Calculated properties

Crystal	Symmetry	System	Theory	Remark	Result
dangling bond on a Ga atom back-bonded to two As and one O, near the interface between Al2O3 and In0.5Ga0.5As(001) terminated by cations	-	0.5 Å into the In0.5Ga0.5As from interface 2, the lower cation-terminated (001) face of In0.5Ga0.5As against Al2O3, total charge 0, reaction: Ga• + HCl → Ga-Cl + H	LC-ωPBE	one path at one site in one model; the dangling bond's spin starts on another atom; the released atom ends up bonded, not free; the products have a lower arrangement; not checked against measurements	reverse barrier 1.60 eV; ΔE_rxn -1.43 eV
Cl-covered Si(001)-2×1, strained by −1.5% in its plane	-	reaction SiH4(g) + Cl* → H* + SiH3Cl(g) (exchange with a surface group; the two bonds swap partners) at a surface Si atom, 2.29 nm² cell	transition-state theory on ωB97M-V//r²SCAN+rVV10 with a CCSD(T) cluster correction	not checked against measurements	log rate (base 10, s⁻¹ per free site) with the gas at 1 Torr as the initial state, at 400 °C -9.8; log rate (base 10, s⁻¹ per free site) with the gas at 1 Torr as the initial state, at 600 °C -6.8; log rate (base 10, s⁻¹ per free site) with the gas at 1 Torr as the initial state, at 800 °C -4.9; log rate (base 10, s⁻¹ per free site) with the gas at 1 Torr as the initial state, at 1000 °C -3.6
Ru	P6_3/mmc	cleavage along a (0001) plane decorated with F interstitials, 3.95 F atoms/nm² (1 per 4 primitive in-plane cells), charge-neutral supercell, cleavage plane between atomic layers 2.13 Å apart, F in the crystal prior to cleavage	r²SCAN	-	partial charge on fluorine from Bader analysis -0.70 e; d_min(F-Ru) 1.968 Å; length increase ΔL perpendicular to the sheet 0.38 Å
HfO2 (polar orthorhombic Pca2₁) doped with Er on 6.25% of the cation sublattice and charge-balanced by vacancies on 1.56% of O sites	-	coherently strained (111) film, 0% biaxial, disorder represented by one Hf30Er2O63 quasirandom cell, single ferroelectric domain, 1-axis long, 3-axis parallel to the fluorite-referenced polarization	r²SCAN+rVV10	not checked against measurements	d33,f along the film normal -1.72 pm/V